additional Ni atom in F-doped silica glass (SiOF) with 7% F, charge +1, Fermi level at the gap centre, ⟨lowest-energy site⟩ averaged over the simulation cells
functional: r²SCAN
remark: not checked against measurements; the glass is a bond-switching model
formation energy in the Ni-rich limit (bulk Ni reference): 2.57 eV
E_sol vs. isolated Ni atom: -2.02 eV

amorphous In-Zn oxide (In:Zn = 2:1), O atom (bonded to 3 In and 1 Zn at 2.08 to 2.15 Å), defect-free, quenched sample 4
functional: LAK on r²SCAN geometries
remark: such values missed their lab check; a learned potential made the glass
¹⁷O quadrupolar coupling constant C_Q: 2.48 MHz